Simulation summary

[one-shot HSE06 on r2SCAN+rVV10 orbitals and geometries] isolated slab with 8 metal-atom layers built from bulk P21/c HfO2 in the (011) orientation, H2O coverage of 4 per 37 Å² on each side (remark: the same calculation in r2SCAN+rVV10 missed its lab check): surface energy per unit area (mean of both faces, relative to the crystal and free H2O at 0 K) = -0.39 J m-2, average adsorption energy E_ads per H2O molecule, referenced to the clean slab (negative if favourable) = -1.165 eV